1. Cd3PbS4 (No. 6): TM (remark: doubtful: it relaxed to a cell whose proportions differ from the given one's by over 8%) enthalpy of formation -0.5 eV atom⁻¹
2. ordered Co2FeSn0.25Si0.75 (No. 221): PBEsol enthalpy of formation -0.3 eV atom⁻¹
3. ordered In2SSe1.5Te0.5 (No. 6): HSE06+D3(BJ) (remark: doubtful: it includes the strain energy of another functional's geometry) enthalpy of formation -0.6 eV atom⁻¹
4. IrCsS2 (No. 160): HSE06 enthalpy of formation -0.8 eV atom⁻¹